{"formula": "wolframite-type gallium orthotantalate", "xc": "r2SCAN", "density [g/cm³]": 8.22, "energy relative to the most stable decomposition products [meV/atom]": -15, "cohesive energy [eV atom⁻¹]": 6.38}
{"formula": "tetragonal ScBi2O4Cl", "sg": "P4/mmm", "case": "NM calculation", "xc": "r2SCAN", "density [g/cm³]": 7.40, "cohesive energy [eV atom⁻¹]": 4.79}
{"formula": "tetragonal zirconium titanium germanide (ZrTiGe)", "sg": "I4/mmm", "xc": "r2SCAN", "density [g/cm³]": 6.41, "energy relative to the most stable decomposition products [meV/atom]": -38, "cohesive energy [eV atom⁻¹]": 5.58, "density of states at the Fermi energy [per eV per atom]": 0.45}
{"formula": "monoclinic cesium chromium fluoride (Cs2CrF4)", "sg": "P2_1/c", "xc": "r2SCAN+U+rVV10", "density [g/cm³]": 4.41, "energy relative to the most stable decomposition products [meV/atom]": 105}
{"formula": "Sn3Ir2S3", "sg": "R-3", "xc": "r2SCAN+rVV10", "density [g/cm³]": 8.27, "energy relative to the most stable decomposition products [meV/atom]": 127, "cohesive energy [eV atom⁻¹]": 4.79, "expt.": "IrSn1.5S1.5 (alloy, skutterudite-type, ordered anions, R-3): density = 8.42 g/cm³ (298 K, X-ray density)"}
{"formula": "orthorhombic intermetallic Ti3ZnAl6", "sg": "Cmmm", "case": "NM calculation", "xc": "r2SCAN", "density [g/cm³]": 3.99, "cohesive energy [eV atom⁻¹]": 4.15, "density of states at the Fermi energy [per eV per atom]": 0.41}
{"formula": "LiMnAuAl", "sg": "F-43m", "xc": "r2SCAN", "density [g/cm³]": 8.03, "energy relative to the most stable decomposition products [meV/atom]": 60, "cohesive energy [eV atom⁻¹]": 3.35, "density of states at the Fermi energy [per eV per atom]": 0.18}
{"formula": "orthorhombic lithium selenoindate", "sg": "Pna2_1", "xc": "PBE", "density [g/cm³]": 4.28, "energy relative to the most stable decomposition products [meV/atom]": -71, "cohesive energy [eV atom⁻¹]": 3.17, "expt.": "density = 4.47 g/cm³ (orthorhombic)"}